compound	system	theory	remark	log10 of the net rate per site in s⁻¹, ignoring competing reactions (150 °C)	log10 of the net rate per site in s⁻¹, ignoring competing reactions (250 °C)	log10 of the net rate per site in s⁻¹, ignoring competing reactions (350 °C)
bare amorphous HfO$_2$ surface	reaction Ru(tmm)(CO)3 → Ru(tmm)(CO)2* + CO (Ru(tmm)(CO)3 = tricarbonyl(trimethylenemethane)ruthenium) at a full inhibitor layer of aniline (bound by aniline → C6H6N* + H*; 1.7 per nm²), less one molecule per cell,, 1.19 nm² slab cell, gas phase at 10 Pa	transition-state theory on HSE06-D3(BJ)//r2SCAN+rVV10	not checked against measurements; one patch of a glass that a learned potential made; the reference layer relaxed to a lower form; with estimated vibrations	-3.9	-3.3	-2.9